Computed values

An ordered monolayer of the thiol C10H5F17S (R-SH → RS* + ½ H2, R = 1H,1H,2H,2H-perfluorodecyl) on bare Ti(0001) (2.69 molecules per nm², 1 per cell) was studied in rev-vdW-DF2 (remark: not checked against measurements; r2SCAN+rVV10's magnetism here may be an artefact; without spin, though the layer may be magnetic), where its reaction energy per molecule (from the uncoated surface and the gas, negative if favourable) equals -3.60 eV and its reaction energy per area (from the uncoated surface and the gas, negative if favourable) equals -9.7 eV/nm².

An ordered monolayer of the aminosilane C10H12F5NSi (O-H* + R-SiMe2(NMe2) → O-SiMe2R* + HNMe2, R = pentafluorophenyl) on α-SiO2(0001) (quartz) bearing 9.7 geminal Si-OH groups per nm² (packing density 2.44 molecules/nm², 2 per supercell) was studied in optB88-vdW on rev-vdW-DF2 geometries (remark: not checked against measurements), where its reaction energy per molecule (from the uncoated surface and the gas, negative if favourable) equals -0.87 eV.

An ordered monolayer of the thiol C10H5F17S (R-SH → RS* + H*, R = 1H,1H,2H,2H-perfluorodecyl, H* on a surface anion) on clean rutile TiO2(110) (packing density 3.49 molecules/nm², 2 per supercell) was studied in r2SCAN+rVV10 on rev-vdW-DF2 geometries (remark: not checked against measurements; sensitive to the slab's thickness; protons moved, so the layer isn't quite the equation's product), where its reaction energy per molecule (from the uncoated surface and the gas, negative if favourable) equals -1.76 eV.

An ordered monolayer of the amine C8H19N (R-NH2 → RNH2*, R = octyl) on clean Rh(111) single-crystal surface (packing density 4.6 molecules/nm², 2 per supercell) was studied in optB88-vdW on rev-vdW-DF2 geometries (remark: not checked against measurements), where its reaction energy per molecule (from the uncoated surface and the gas, negative if favourable) equals -1.86 eV.

Within rev-vdW-DF2, an ordered monolayer of the sulfonic acid C18H38O3S (R-SO3H → RSO3* + H*, R = octadecyl, H* on a surface anion) on pristine (010) surface of β-Ga2O3 (packing density 1.46 molecules/nm², 1 per supercell) (remark: not checked against measurements; the uncoated surface has a lower, rebuilt form) is found to have a reaction energy per molecule (from the uncoated surface and the gas, negative if favourable) of -4.65 eV and a reaction energy per area (from the uncoated surface and the gas, negative if favourable) of -6.8 eV/nm².

Within BEEF-vdW on rev-vdW-DF2 geometries, an ordered monolayer of the phosphonic acid C8H19O3P (R-PO(OH)2 → RPO3H* + ½ H2, R = octyl) on clean Nb(110) single-crystal surface (packing density 4.34 molecules/nm², 1 per supercell) (remark: not checked against measurements) is found to have a reaction energy per molecule (from the uncoated surface and the gas, negative if favourable) of -3.13 eV and a work function of the uncoated surface of 4.68 eV.

An ordered monolayer of the alkyne C14H26 (R-C≡CH → RCC* + ½ H2, R = dodecyl) on clean Pt(111) single-crystal surface (packing density 5 molecules/nm², 1 per supercell) was studied in rev-vdW-DF2 (remark: not checked against measurements), where its reaction energy per molecule (from the uncoated surface and the gas, negative if favourable) equals -2.14 eV, its reaction energy per area (from the uncoated surface and the gas, negative if favourable) equals -10.7 eV/nm² and its work function of the uncoated surface equals 5.98 eV.

Within r2SCAN+rVV10 on rev-vdW-DF2 geometries, an ordered monolayer of the phosphonic acid C4H11O3P (R-PO(OH)2 → RPO3H* + ½ H2, R = butyl) on clean Re(0001) single-crystal surface (packing density 5.08 molecules/nm², 1 per supercell) (remark: not checked against measurements) is found to have a reaction energy per molecule (from the uncoated surface and the gas, negative if favourable) of -2.86 eV and a work function of the uncoated surface of 5.16 eV.

An ordered monolayer of the thiol C8H18S (R-SH → RS* + H*, R = octyl, H* on a surface anion) on uncoated hexagonal La2O3 (0001) (packing density 3.74 molecules/nm², 2 per supercell) was studied in rev-vdW-DF2 (remark: not checked against measurements; includes a rearrangement of the surface), where its reaction energy per molecule (from the uncoated surface and the gas, negative if favourable) equals -1.91 eV and its reaction energy per area (from the uncoated surface and the gas, negative if favourable) equals -7.2 eV/nm².

An ordered monolayer of the thiol C11H24OS (R-SH → RS* + H*, R = 11-hydroxyundecyl, H* on a surface anion) on bare AlN(10-10) (3.24 molecules per nm², 1 per cell) was studied in r2SCAN+rVV10 on rev-vdW-DF2 geometries (remark: not checked against measurements), where its reaction energy per molecule (from the uncoated surface and the gas, negative if favourable) equals -4.04 eV.

Within rev-vdW-DF2, an ordered monolayer of the phosphonic acid C10H6F17O3P (R-PO(OH)2 → RPO3H* + H*, R = 1H,1H,2H,2H-perfluorodecyl, H* on a surface anion) on clean rutile SnO2(110) (packing density 3.11 molecules/nm², 2 per supercell) (remark: not checked against measurements; sensitive to the slab's thickness; a proton has passed between the heads, so the equation gives their average form) is found to have a reaction energy per molecule (from the uncoated surface and the gas, negative if favourable) of -3.78 eV and a reaction energy per area (from the uncoated surface and the gas, negative if favourable) of -11.8 eV/nm².

Within r2SCAN+rVV10 on rev-vdW-DF2 geometries, an ordered monolayer of the carboxylic acid C19H38O2 (R-COOH → RCOO* + ½ H2, R = octadecyl) on clean Ta-terminated θ-TaN(0001) (packing density 4.48 molecules/nm², 1 per supercell) (remark: not checked against measurements; the uncoated surface has a lower, rebuilt form; a carboxylate has bent over, and binds through its carbon too) is found to have a reaction energy per molecule (from the uncoated surface and the gas, negative if favourable) of -4.85 eV.

An ordered monolayer of the thiol C6H6S (R-SH → RS* + ½ H2, R = phenyl) on clean Al(111) single-crystal surface (packing density 4.84 molecules/nm², 2 per supercell) was studied in BEEF-vdW on rev-vdW-DF2 geometries (remark: not checked against measurements; a thicker slab binds a little more weakly), where its reaction energy per molecule (from the uncoated surface and the gas, negative if favourable) equals -0.95 eV.

An ordered monolayer of the carboxylic acid C12H25NO2 (R-COOH → RCOO* + ½ H2, R = 11-aminoundecyl) on clean Ru(0001) single-crystal surface (packing density 5.29 molecules/nm², 1 per supercell) was studied in optB88-vdW on rev-vdW-DF2 geometries (remark: not checked against measurements), where its reaction energy per molecule (from the uncoated surface and the gas, negative if favourable) equals -2.69 eV.

An ordered monolayer of the alkyne C6H10 (R-C≡CH → RCC* + ½ H2, R = butyl) on clean Au(111) single-crystal surface (packing density 3.92 molecules/nm², 2 per supercell) was studied in optB88-vdW on rev-vdW-DF2 geometries (remark: not checked against measurements; without the herringbone reconstruction), where its reaction energy per molecule (from the uncoated surface and the gas, negative if favourable) equals -0.16 eV.

Within r2SCAN+rVV10 on rev-vdW-DF2 geometries, an ordered monolayer of the carboxylic acid C5H10O2 (R-COOH → RCOO* + ½ H2, R = butyl) on bare ZrN(100) (3.82 molecules per nm², 2 per cell) (remark: not checked against measurements) is found to have a reaction energy per molecule (from the uncoated surface and the gas, negative if favourable) of -3.44 eV and a work function of the uncoated surface of 2.29 eV.

An ordered monolayer of the alcohol C8H18O (R-OH → RO* + ½ H2, R = octyl) on bare RuAl(110) surface (packing density 3.99 molecules/nm², 1 per supercell) was studied in BEEF-vdW on rev-vdW-DF2 geometries (remark: not checked against measurements; r2SCAN+rVV10's magnetism here may be an artefact), where its reaction energy per molecule (from the uncoated surface and the gas, negative if favourable) equals -1.32 eV and its work function of the uncoated surface equals 4.90 eV.

An ordered monolayer of the alcohol C10H5F17O (R-OH → RO* + H*, R = 1H,1H,2H,2H-perfluorodecyl, H* on a surface anion) on bare MgO(100) surface (packing density 3.79 molecules/nm², 2 per supercell) was studied in rev-vdW-DF2 (remark: not checked against measurements; protons moved, so the layer isn't quite the equation's product), where its reaction energy per molecule (from the uncoated surface and the gas, negative if favourable) equals -1.40 eV and its reaction energy per area (from the uncoated surface and the gas, negative if favourable) equals -5.3 eV/nm².

An ordered monolayer of the phosphonic acid C6H6F9O3P (R-PO(OH)2 → RPO3H* + H*, R = 1H,1H,2H,2H-perfluorohexyl, H* on a surface anion) on bare GaN(10-10) surface (packing density 3.04 molecules/nm², 1 per supercell) was studied in r2SCAN+rVV10 on rev-vdW-DF2 geometries (remark: not checked against measurements; protons moved, so the layer isn't quite the equation's product), where its reaction energy per molecule (from the uncoated surface and the gas, negative if favourable) equals -6.08 eV.

An ordered monolayer of the alcohol C8H18O (R-OH → RO* + ½ H2, R = octyl) on clean Ta(110) single-crystal surface (packing density 3.72 molecules/nm², 2 per supercell) was studied in optB88-vdW on rev-vdW-DF2 geometries (remark: not checked against measurements), where its reaction energy per molecule (from the uncoated surface and the gas, negative if favourable) equals -3.09 eV.

Within rev-vdW-DF2, an ordered monolayer of the phosphonic acid C7H9O3P (R-PO(OH)2 → RPO3H* + ½ H2, R = benzyl) on clean W(110) single-crystal surface (packing density 4.72 molecules/nm², 2 per supercell) (remark: not checked against measurements) is found to have a reaction energy per molecule (from the uncoated surface and the gas, negative if favourable) of -3.00 eV, a reaction energy per area (from the uncoated surface and the gas, negative if favourable) of -14.2 eV/nm² and a work function of the uncoated surface of 5.07 eV.

An ordered monolayer of the thiol C6H5F9S (R-SH → RS* + ½ H2, R = 1H,1H,2H,2H-perfluorohexyl) on bare TiN(100) (2.8 molecules per nm², 1 per cell) was studied in optB88-vdW on rev-vdW-DF2 geometries (remark: not checked against measurements), where its reaction energy per molecule (from the uncoated surface and the gas, negative if favourable) equals -1.95 eV.

An ordered monolayer of the sulfonic acid C10H5F17O3S (R-SO3H → RSO3* + ½ H2, R = 1H,1H,2H,2H-perfluorodecyl) on clean Mo(110) single-crystal surface (packing density 3.58 molecules/nm², 1 per supercell) was studied in BEEF-vdW on rev-vdW-DF2 geometries (remark: not checked against measurements), where its reaction energy per molecule (from the uncoated surface and the gas, negative if favourable) equals -3.07 eV and its work function of the uncoated surface equals 4.79 eV.

Within optB88-vdW on rev-vdW-DF2 geometries, an ordered monolayer of C6H6O (R-OH → RO* + H*, R = phenyl, H* on a surface anion) on bare tetragonal SrTiO3(001), SrO-ended (packing density 4.95 molecules/nm², 3 per supercell) (remark: not checked against measurements) is found to have a reaction energy per molecule (from the uncoated surface and the gas, negative if favourable) of -1.86 eV.

An ordered monolayer of the carboxylic acid C9H18O2 (R-COOH → RCOO* + H*, R = octyl, H* on a surface anion) on bare RuO2(110) surface (packing density 3.4 molecules/nm², 2 per supercell) was studied in optB88-vdW on rev-vdW-DF2 geometries (remark: not checked against measurements; r2SCAN+rVV10's magnetism here may be an artefact; without spin, though the layer may be magnetic), where its reaction energy per molecule (from the uncoated surface and the gas, negative if favourable) equals -3.29 eV.

An ordered monolayer of the phosphonic acid C10H6F17O3P (R-PO(OH)2 → RPO3H* + ½ H2, R = 1H,1H,2H,2H-perfluorodecyl) on clean Ni(111) single-crystal surface (packing density 2.75 molecules/nm², 1 per supercell) was studied in BEEF-vdW on rev-vdW-DF2 geometries (remark: not checked against measurements), where its reaction energy per molecule (from the uncoated surface and the gas, negative if favourable) equals -1.61 eV and its work function of the uncoated surface equals 5.28 eV.

Within r2SCAN+rVV10 on rev-vdW-DF2 geometries, an ordered monolayer of the phosphonic acid C6H7O3P (R-PO(OH)2 → RPO3H* + ½ H2, R = phenyl) on clean Ag(111) single-crystal surface (packing density 3.47 molecules/nm², 1 per supercell) (remark: not checked against measurements) is found to have a reaction energy per molecule (from the uncoated surface and the gas, negative if favourable) of -1.62 eV and a work function of the uncoated surface of 4.57 eV.

Within BEEF-vdW on rev-vdW-DF2 geometries, an ordered monolayer of the alcohol C10H5F17O (R-OH → RO* + ½ H2, R = 1H,1H,2H,2H-perfluorodecyl) on clean Cu(100) single-crystal surface (packing density 3.16 molecules/nm², 1 per supercell) (remark: not checked against measurements) is found to have a reaction energy per molecule (from the uncoated surface and the gas, negative if favourable) of -0.95 eV and a work function of the uncoated surface of 4.73 eV.

An ordered monolayer of the alkyne C20H38 (Si-H* + R-C≡CH → Si-CH=CHR*, R = octadecyl) on Si(110) with a full monolayer of atomic H in atop positions (packing density 4.79 molecules/nm², 2 per supercell) was studied in BEEF-vdW on rev-vdW-DF2 geometries (remark: not checked against measurements), where its reaction energy per molecule (from the uncoated surface and the gas, negative if favourable) equals -2.82 eV.

An ordered monolayer of the amine C18H39N (R-NH2 → RNH2*, R = octadecyl) on pristine (001) surface of β-Mo2N (packing density 3.69 molecules/nm², 2 per supercell) was studied in BEEF-vdW on rev-vdW-DF2 geometries (remark: not checked against measurements; r2SCAN+rVV10's magnetism here may be an artefact; the uncoated surface has a lower, rebuilt form), where its reaction energy per molecule (from the uncoated surface and the gas, negative if favourable) equals -1.82 eV.

Within optB88-vdW on rev-vdW-DF2 geometries, an ordered monolayer of the amine C18H39N (R-NH2 → RNH2*, R = octadecyl) on clean Ir(111) single-crystal surface (packing density 3.93 molecules/nm², 1 per supercell) (remark: not checked against measurements; a thicker slab probably binds a little more strongly) is found to have a reaction energy per molecule (from the uncoated surface and the gas, negative if favourable) of -3.27 eV.

Within rev-vdW-DF2, an ordered monolayer of the phosphonic acid C6H7O3P (R-PO(OH)2 → RPO3H* + ½ H2, R = phenyl) on bare Pd(111) (3.81 molecules per nm², 2 per cell) (remark: not checked against measurements; r2SCAN+rVV10's magnetism here may be an artefact) is found to have a reaction energy per molecule (from the uncoated surface and the gas, negative if favourable) of -1.35 eV, a reaction energy per area (from the uncoated surface and the gas, negative if favourable) of -5.2 eV/nm² and a work function of the uncoated surface of 5.58 eV.